DFT results

HSE06 hybrid DFT predicts that BaSnGeO5 (space group C2/c) has a computed minimum direct energy gap of 4.17 eV, a computed band gap with SOC of 4.06 eV and a computed minimum vertical band gap in the presence of SOC of 4.17 eV. HSE06 hybrid DFT predicts that H2Na3O6Pu (space group Fdd2) has a computed minimum direct energy gap of 3.76 eV.